DFT results

At the PBEsol level, N at the Ir(111)/TaN(0001) coincidence interface with Ta-terminated WC-type TaN (1 solute per 1.02 nm², 16:13 surface unit cell match, twist angle 13.9°, TaN strain 2.7% and 2.7%) (remark: not checked against measurements; an idealized interface, with no sites tried inside the TaN) shows a ΔE_seg for the lowest-energy segregation site, bulk Ir interstitial reference (negative = attractive) of -3.08 eV. According to HISS, a V_O + NH complex near the a-SiO2/a-InGaZnO4 interface (distance from interface 1 into the amorphous InGaZnO4: 6.4 Å) (remark: one site in one model; shallow levels aren't counted; the passivant doesn't stay bonded at the defect; includes a wider rearrangement of the stack) has a stable charge state at the a-InGaZnO4 VBM of 4 e and a stable charge q with the Fermi energy at the amorphous InGaZnO4 conduction-band edge of 0.00 e. According to optB88-vdW//r2SCAN+rVV10, the reaction C6H9* + H2 → hexyne + H* at a full inhibitor layer of 3-hexyne (bound by hexyne → C6H9* + ½ H2; 3.3 per nm²) on bare Mo(110) slab (A = 1.54 nm² per cell) (remark: r2SCAN+rVV10 missed its lab check on layers' densities and losses; a lower path may exist; the reference surface relaxed to a lower form; the saddle covers only part of the step; the saddle may be that of another motion; the top comes before the co-reactant splits) has a barrier height measured from the adsorbed state of 0.50 eV and a transition-state energy relative to the separated reactants of 0.49 eV. According to r2SCAN, an O atom (bonded to 1 In, 1 Ga and 1 Zn; 3.86 Å from the defect) at interstitial H (charge -1; as H on metal; nearest metals Zn at 1.7 Å, In at 1.9 Å, Zn at 3.0 Å, Ga at 3.3 Å and Ga at 3.5 Å) in low-density amorphous InGaZnO4 (5.53 g/cm³) (remark: not checked against measurements; a learned potential made the glass; usually not the lowest form at this charge; without the cell's charged background, about 0.2 eV higher per unit of positive charge; with the core hole its sign may differ) has an O 1s binding energy shift in the initial-state approximation, relative to the O mean in the pristine film of -0.32 eV and a ΔE_B(O 1s, initial state) with respect to the same site in the defect-free cell of -0.08 eV. According to rev-vdW-DF2, the surface reaction CH2C(CH)OH_ads → CH2C(CH)O_ads + H_ads on single-crystal Ru(10-15) has a breaking O-H bond distance at the TS of 1.36 Å, a modulus of the imaginary harmonic frequency of the transition structure on a rigid slab of 1296 cm⁻¹, a q_Bader(ads) at the TS of -0.78 e and a ZPE correction to E_a,fwd of -0.17 eV. According to LAK, Y3Rh2Si3 (yttrium rhodium silicide) (Cmcm) (crystal structure from r²SCAN, cell edges a, b, c in order of increasing length) has a ρ₀λ product along a (constant mean free path approximation) of 19.3 ×10⁻¹⁶ Ω m², a b-axis ρ₀λ figure of merit in the constant-mean-free-path approximation of 34.9 ×10⁻¹⁶ Ω m², a ρ₀λ product along c (constant mean free path approximation) of 39.4 ×10⁻¹⁶ Ω m² and a resistivity times electron mean free path (same λ for all states, from the directional mean of the conductivity) of 28.4 ×10⁻¹⁶ Ω m². According to r2SCAN+rVV10, a full inhibitor layer of 1,2-ethanedithiol (bound by ethanedithiol + OH* → C2H5S2* + H2O) on a-Al2O3 (7.2 OH/nm²) (1.11 nm² periodic slab, molecular surface concentration 2.7 nm⁻²) (remark: one patch of a glass that a learned potential made; the full layer is unfavourable at 200 °C and 100 Pa; the slab has a lower form) has a mean d_S-Al at the adsorbate-surface interface of 2.36 Å, a mean fragment charge (Bader) for the largest adsorbed piece of a molecule of -0.76 e and a change in cell dipole moment relative to the uninhibited surface, positive with the positive end outward of -0.38 e Å. According to ωB97M-V//ωB97X-D3(BJ), the product complex of the gas-phase reaction WF6 + Si(OH)(CH3)(OSiH3)2 → W(OSi(CH3)(OSiH3)2)F5 + HF (singlet; second reactant: a molecular model of a silanol beside a methyl; surface modeled: a low-k organosilicate) (remark: not checked against measurements) has a relative enthalpy at 298 K (vs. separated reactants) of -48.1 kJ mol⁻¹. At the HSE06 level, a missing O atom near the interface of SiO2 with 4H-SiC(1-100) (site in the amorphous SiO2 film, 4.6 Å off interface 2, CN = 2 (Si)) (remark: one site in one model) shows a total spin magnetization in charge state +2 of 0.00 μB and a minimum silicon–silicon separation across the vacancy in the +2 charge state of 7.02 Å. According to LAK on r2SCAN geometries, an O atom (bonded to 1 Ga and 3 Zn at 1.86 to 2.11 Å) in amorphous Ga-Zn-O with Ga:Zn = 1:1 (defect-free quenched configuration #2) (remark: such values missed their lab check; a learned potential made the glass) has a ¹⁷O C_Q of 2.78 MHz. At the RPBE//r2SCAN+rVV10 level, the reaction H2O(g) → OH* + H* (dissociative adsorption; OH goes to the Ga atom and H to the N atom) at two bonded surface atoms (bare Ga and bare N) on clean GaN(10-10) (1.32 nm² cell) (remark: not checked against measurements) shows a reaction energy relative to the separated reactants of -1.92 eV. At the r2SCAN + Boltzmann transport with electron-phonon scattering level, alpha-Rh2As (remark: this method missed its lab check on Hall coefficients for a constant mean free path) shows an ordinary Hall coefficient for ω_cτ ≪ 1 at 295 K (R_H < 0 for electrons) of 2.76 ×10⁻¹⁰ m³/C and a phonon-limited Hall mobility μ_H at 295 K of 62 cm²/Vs. According to ωB97X-D3(BJ), gaseous BHFCl⁺ (doublet, cation of: chlorofluoroborane) has a zero-point vibrational energy of 0.363 eV. At the transition-state theory on r2SCAN-D4//PBE0-D3(BJ) level, the gas-phase reaction ZnMe(vinyl) → ZnHMe + C2H2 (remark: not checked against measurements) shows a common logarithm of the unimolecular rate coefficient in the high-pressure limit (s⁻¹), 200 °C of -11.4, a common logarithm of the unimolecular rate coefficient in the high-pressure limit (s⁻¹), 300 °C of -7.1 and a common logarithm of the unimolecular rate coefficient in the high-pressure limit (s⁻¹), 400 °C of -4.0. According to HSE06 on r2SCAN geometries, Ge (Fd-3m) ((111)[1-10] shear loading, all other σ_ij = 0) (remark: on a coarse k-mesh that may miss the band edges) has an E_g at σ_max(r2SCAN) of 0.00 eV. According to transition-state theory on PBE0-D3(BJ), the gas-phase reaction Sb(SiMe3)3 + HF → Sb(SiMe3)2F + SiHMe3 (remark: not checked against measurements; the barrier from the reactants' complex may be much higher) has a lg(k′/s⁻¹) at 200 °C and 100 Pa coreactant partial pressure, pseudo-first-order of -17.5, a lg(k′/s⁻¹) at 300 °C and 100 Pa coreactant partial pressure, pseudo-first-order of -13.8 and a lg(k′/s⁻¹) at 400 °C and 100 Pa coreactant partial pressure, pseudo-first-order of -11.2. At the r2SCAN+rVV10 level, hexafluorobutadiene adsorbed on fluorinated monoclinic HfO2(001), with 7.6 bridging F per nm² (adsorbed as the whole molecule, 0.95 per square nanometre) (remark: one of several forms of this termination; the surface is metastable, as it has a lower form; at best metastable, as a reacted form is lower in r2SCAN+rVV10) shows a distortion energy of the surface on adsorption of 1.72 eV, a distortion energy of the adsorbate, E_dist,ads of 4.21 eV, an interaction energy of the strained adsorbate and surface in the distortion/interaction analysis of -6.82 eV and a non-local dispersion part of the adsorption energy of -0.58 eV. At the r2SCAN+rVV10 level, one HF molecule in SiCO glass without hydrogen (carbon content 9 at.%, represented by Si42C10O64) (most stable site in a single supercell, center 2.62 Å from the nearest unperturbed host atom, shortest guest–host distance d(H–O) = 1.69 Å) (remark: not checked against measurements; the glass is a bond-switching model; for the intact gas, which may also react with the glass) shows a dissolution energy (referenced to the free gas, negative if favorable) of -0.59 eV and a ZPE correction to the solution energy of 0.08 eV. According to ωB97M-V/SMD//B3LYP-D4, the third transition state in the aqueous cleavage of the B-N bond of B(NH2)(OH)-NHB(NH2)2 (a cluster model of boron nitride) by acid hydrolysis with H3O⁺ (3 further explicit waters, etchant at 1 mol/L, associative path; at this point: 3 H transfers) has a Wiberg index of the scissile B–N bond to the leaving group of 0.81, a partial charge on the central B from IAO population analysis of 0.84 e and an IAO partial charge of the leaving nitrogen atom of -0.87 e. According to rev-vdW-DF2, the reaction cyclo[C(C)CHCHCHCH]* → cyclo[C(C)CCHCHCH]* + H* on Ir(111) (remark: not checked against measurements) has an energy of reaction with all species adsorbed separately of 0.34 eV. According to RPBE//r2SCAN+rVV10, the reaction O-SiH2(NEt2)* → O-SiH2(NHEt)* + CH2=CH2 (alkene elimination; following O-H* + SiH2(NEt2)2 → O-SiH2(NEt2)* + HNEt2; the grafted Si is bonded to one O of the surface) on α-cristobalite SiO2(101) with 4.9 single silanols per nm² (1.63 nm² cell) (remark: not checked against measurements) has a net reaction energy to the desorbed, separated products of 0.31 eV, a reaction energy with products still adsorbed of 0.64 eV and a product desorption energy of -0.34 eV. At the PBEsol level, tetragonal (P42/nmc) ZrO2 (clamped to the polar phase's (101) plane at -1% biaxial strain, in its own lowest orientation) (remark: the same calculation in r2SCAN+rVV10 missed its lab check) shows an average clamped static dielectric constant of 45.6, a zero-frequency out-of-plane permittivity, strain-clamped, with the fourfold axis roughly 45° from the film normal of 41.8, a lowest principal static dielectric constant at constant strain of 19.5, a middle eigenvalue of the static dielectric tensor at fixed strain of 55.6 and a largest principal static dielectric constant at fixed strain of 61.8. At the rev-vdW-DF2 level, an ordered monolayer of the sulfonic acid C18H38O3S (R-SO3H → RSO3* + H*, R = octadecyl, H* on a surface anion) on clean anatase TiO2(101) surface (Γ = 3.45 molecules nm⁻², 2/cell) (remark: not checked against measurements) shows a per-molecule reaction energy ΔE_r (from the uncoated surface and gaseous reactant, ΔE_r < 0 favorable) of -3.17 eV and a SAM formation energy per area vs the unfunctionalized surface and gas-phase precursor (favorable when negative) of -10.9 eV/nm². At the optB88-vdW//rev-vdW-DF2 level, acac detachment on Al/Ir-terminated IrAl(110) (Al(CH3CH(CH2)CH3)(acac) → Al(CH3CH(CH2)CH3) + acac, all species adsorbed) (acac: acetylacetonate) (remark: this method puts whole depositions too far uphill) shows an energy of reaction with all species adsorbed separately of 1.00 eV. At the r2SCAN+rVV10 level, dimethylbis(methylcyclopentadienyl)hafnium adsorbed on bare Pt(111) slab (A = 1.07 nm² per cell) (remark: a lower, reacted state exists; its electronic state is in doubt) shows a Δμ_z of the cell on adsorption, with z along the outward normal and positive meaning positive end outward of 1.34 e Å, a ΔWF upon adsorption of -2.29 eV, a shift in the adsorption energy due to zero-point vibrations of 0.09 eV and a harmonic entropy change of adsorption, ΔS_ads(250 °C, 1 bar) of -229 J/(mol K). According to CCSD(T)//ωB97X-D3(BJ), gaseous TiCl(OMe)2 (name: chlorodimethoxotitanium) (remark: not checked against measurements) has an adiabatic ionization potential of 7.27 eV and an EA_v of 0.43 eV. At the r2SCAN level, a V_O + H + F complex near the a-HfO2/a-InGaZn4O7 interface (distance from interface 1 into the amorphous HfO2: 0.2 Å) (remark: one site in one model; shallow levels aren't counted; includes a wider rearrangement of the stack) shows a charge state stable throughout the band gap of amorphous InGaZn4O7 of 2 e. At the r2SCAN level, Ta-site Li in amorphous Ta4N5 (site average) (remark: a learned potential made the glass) shows a Bader charge of Li of 0.88 e, an atomic volume of Li from Bader analysis of 3.1 Å^3, a magnetic moment per Li atom of 0.0 μB and a minimum interatomic distance to Li of 1.97 Å. According to CCSD(T)//PBE0-D3(BJ), the gas-phase reaction As(NEt2)3 → AsH(NEt2)2 + EtN=CHMe (remark: not checked against measurements) has a ΔH_rxn at 298 K of 77.1 kJ mol⁻¹. According to LC-ωPBE-D3(BJ)/SMD//B3LYP-D4, the aqueous cleavage of the Si-O bond of SiF3-OAs(OH)2 (a cluster model of arsenic-doped oxide) by water (helped by H3PO4) (with 3 extra explicit water molecules and 1 M etchant, via an associative route) (remark: this method missed its lab check) has a ΔG(separated reactants → reactant complex) at 25 °C of 20.9 kJ mol⁻¹, a ΔG‡(TS1) vs. separated reactants (Si–O formation, 25 °C) of 26.1 kJ mol⁻¹, a relative free energy ΔG of the adduct IM1 at 25 °C (separated reactants taken as zero) of 12.5 kJ mol⁻¹, a Gibbs free energy of the second transition state (H transfer) relative to the separated reactants at 25 °C of 29.7 kJ mol⁻¹, a Gibbs free energy change from the separated reactants to the second intermediate, an adduct, at 25 °C of 5.4 kJ mol⁻¹ and a G(TS3, H transfer) − G(isolated reactants) at 25 °C of 27.7 kJ mol⁻¹. According to HISS, a substitutional chlorine impurity (Cl_O) in amorphous In-Ga-Zn-O of composition In:Ga:Zn = 1:1:4 (at an O site with original bond lengths of 1.91 and 1.92 Å (Zn–O) and 2.08 Å (In–O), E_F at the CBM, relative to ½Cl2 and ½O2) (remark: a learned potential made the glass; not checked against measurements; one site in one model) has an E_f (q = +1) of 1.18 eV. According to r2SCAN, wz-AlN:Zn,Hf with 16.7% Zn and 16.7% Hf as percentages of all cation sites (film orientation (0001), +3% biaxial strain, single quasi-random Al32Zn8Hf8N48 supercell, mono-domain) (remark: not checked against measurements) has a stiffness coefficient C11 of 285 GPa, a stiffness coefficient C12 of 113 GPa, a stiffness coefficient C13 of 115 GPa, a stiffness coefficient C33 of 199 GPa and a stiffness coefficient C44 of 110 GPa.